At the RPBE//r2SCAN+rVV10 level, the removal of one surface atom as Ir(g) on H-covered Ir(100) at a coverage of 6.8 H atoms/nm², starting from the clean surface (1.18 nm² surface cell) (remark: not checked against measurements; an upper bound) shows an energy cost of removal at the easiest site found, with any ligands abstracted from the surface of 7.03 eV.
According to CCSD(T)//ωB97X-D3(BJ), the gas-phase dissociation Me2S → SMe + CH3 (parent molecule: dimethyl sulfide) (remark: not checked against measurements) has a bond dissociation energy D_0 of 3.07 eV.
According to r²SCAN, tetragonal CuInPt2 (No. 123) (remark: not checked against measurements) has an areal ballistic conductance for transport normal to the (001) plane of 0.575 ×10¹⁵ S/m², an areal ballistic conductance for transport normal to the (100) plane of 0.433 ×10¹⁵ S/m², an areal ballistic conductance for transport normal to the (110) plane of 0.439 ×10¹⁵ S/m², an areal ballistic conductance for transport normal to the (101) plane of 0.532 ×10¹⁵ S/m², an areal ballistic conductance for transport normal to the (111) plane of 0.508 ×10¹⁵ S/m² and an orientation-averaged ballistic conductance per unit area of 0.494 ×10¹⁵ S/m².
According to r²SCAN, an O atom (bonded to 3 Ga; 3.15 Å from the defect) at interstitial H (charge +1; as a hydroxyl; nearest metals Ga at 2.3 Å, Ga at 2.6 Å, Ga at 2.6 Å, Ga at 2.7 Å and Ga at 2.9 Å) in amorphous oxide of In and Ga in the atomic ratio 1:5 (remark: such values missed their lab check; a learned potential made the glass) has a ¹⁷O quadrupole coupling constant (C_Q) of 5.53 MHz and a quadrupole asymmetry parameter η of 0.33.